1. tetragonal scandium strontium vanadium oxide (ScSr2VO6) (P4/mmm): GGA-PBE N(E) within ~0.2 eV of EF 0.115 states/eV per atom
2. CPb3 (Pm), -1.2% uniaxial strain along [100]: GGA-PBE N(E) within ~0.4 eV of EF 0.373 states/eV per atom
3. hexagonal titanium hafnium nitride (TiHfN2) (P-6m2): PET-OMat-S (machine-learned potential) (remark: without LO-TO splitting) highest-frequency Γ mode without LO–TO splitting 581 cm⁻¹
4. orthorhombic barium lead zirconium oxide (BaPbZr2O6) (Pmm2): GGA-PBEsol average volume per atom 14.6 A^3/atom